DFT results

substrate-free HfO2 film 6 cation layers thick, cut parallel to the (100) plane of the antipolar Pbca crystal, nitrogen incorporated at both surfaces, 1 × (2 N replacing 3 O) per side in each 26 Å² surface cell, axes of the 10.0 × 5.2 × 5.0 Å cell | HSE06 on r2SCAN+rVV10 geometries (remark: this method missed its lab check; the k-mesh can miss a band edge) | ionisation energy (from the bulk band edge, mean of both faces): 8.41 eV
substrate-free Hf0.5Zr0.5O2 film 6 cation layers thick, cut parallel to the (010) plane of the antipolar Pbca crystal, cations ordered in alternating Hf and Zr planes, 2 H2O added to each face of the 51 Å² surface cell, Miller indices for a 10.0 × 5.2 × 5.1 Å cell | r2SCAN+rVV10 (remark: not checked against measurements; sensitive to the arrangement of H; the k-mesh can miss a band edge) | ionisation energy (face with the higher vacuum level): 7.13 eV | ionisation energy (face with the lower vacuum level): 6.88 eV | electron affinity (face with the higher vacuum level): 2.85 eV | electron affinity (face with the lower vacuum level): 2.59 eV | computed band gap (counting any surface states): 4.29 eV
substrate-free ZrO2 film 2 cation layers thick, cut parallel to the (001) plane of the monoclinic P21/c crystal, adsorbate density 2 H2O/27 Å² on each face | r2SCAN+rVV10 (remark: the same calculation in HSE06 missed its lab check; sensitive to the arrangement of H; the k-mesh can miss a band edge) | ionisation energy (from the bulk band edge, mean of both faces): 6.38 eV
a free-standing (111) film of 5 cation layers cut from cubic (fluorite, Fm-3m) CeO2, bare | r2SCAN+rVV10 (remark: not checked against measurements; the k-mesh can miss a band edge) | ionisation energy (mean of both faces): 6.61 eV | electron affinity (mean of both faces): 4.47 eV | computed band gap (counting any surface states): 2.14 eV
freestanding (10-10)-oriented film of wurtzite AlN (P63mc, 6 cation layers thick), ε∥ = -2% (biaxial), no surface passivation | HSE06 on r2SCAN+rVV10 geometries (remark: this method missed its lab check; the k-mesh can miss a band edge) | ionisation energy (from the bulk band edge, mean of both faces): 6.60 eV
a free-standing (100) film of 2 cation layers cut from β (C2/m) Ga2O3, indexed on a 12.2 × 3.0 × 5.8 Å cell, bare | one-shot HSE06 on r2SCAN+rVV10 orbitals and geometries (remark: this method missed its lab check; the k-mesh can miss a band edge) | ionisation energy (from the bulk band edge, mean of both faces): 8.24 eV
free-standing (001) slab of polar orthorhombic (Pca21) HfO2 with 6 cation layers, polar axis [001], (1×2) surface cell of 52 Å² with 2 × (OH⁻ adsorbed on the P+ surface, H⁺ on the P− surface) and 1 Ca_Hf + 1 V_O, dopants at the slab center | one-shot HSE06 on r2SCAN+rVV10 orbitals and geometries (remark: not checked against measurements; sensitive to the arrangement of H; the k-mesh can miss a band edge) | ionisation energy (polarization's positive face): 7.43 eV | ionisation energy (polarization's negative face): 7.79 eV | electron affinity (polarization's positive face): 1.97 eV | electron affinity (polarization's negative face): 2.34 eV | computed band gap (counting any surface states): 5.45 eV
free-standing (100) slab of polar orthorhombic (Pca21) Hf0.5Zr0.5O2 with 6 cation layers, polar axis c, Hf and Zr in alternate planes, 1×2 cell, bare, doped with 2 La for Hf and 1 O vacancy per 51 Å² cell, dopants in the outermost cation layer at the face with the lower vacuum level before doping | r2SCAN+rVV10 (remark: not checked against measurements; the doped film is only metastable; the k-mesh can miss a band edge) | ionisation energy (face with the higher vacuum level before doping): 7.59 eV | ionisation energy (face with the lower vacuum level before doping): 5.49 eV | electron affinity (face with the higher vacuum level before doping): 3.91 eV | electron affinity (face with the lower vacuum level before doping): 1.81 eV | computed band gap (counting any surface states): 3.67 eV
a free-standing (100) film of 3 cation layers cut from brookite (Pbca) TiO2, indexed on a 9.2 × 5.4 × 5.1 Å cell, bare | HSE06 on r2SCAN+rVV10 geometries (remark: this method missed its lab check; the k-mesh can miss a band edge) | ionisation energy (from the bulk band edge, face with the higher vacuum level): 8.96 eV | ionisation energy (from the bulk band edge, face with the lower vacuum level): 8.78 eV
free-standing α-Al2O3(01-12) thin film (corundum, R-3c, 8 cation layers), Miller indices referred to a 4.8 × 4.8 × 13.0 Å cell, 1 HCl adsorbed per 24 Å² surface cell on each side | one-shot HSE06 on r2SCAN+rVV10 orbitals and geometries (remark: this method missed its lab check; sensitive to the arrangement of H; the k-mesh can miss a band edge) | ionisation energy (from the bulk band edge, mean of both faces): 9.92 eV
freestanding (10-10)-oriented film of wurtzite GaN (P63mc, 3 cation layers thick), nothing adsorbed on either face | HSE06 on r2SCAN+rVV10 geometries (remark: not checked against measurements; the k-mesh can miss a band edge) | ionisation energy (mean of both faces): 6.30 eV | electron affinity (mean of both faces): 3.53 eV | computed band gap (counting any surface states): 2.77 eV